DFT results

[r2SCAN] Cr2 O5 Si1 (I4_1/amd, no. 141) (remark: the crystal is unstable): energy given off in reacting with ice = 0.21 eV per molecule
[r2SCAN] Ca3Ga2Si3O12 garnet: energy given off in reacting with ice = 0.01 eV per molecule, mass that the first step takes up from ice = 20.2 %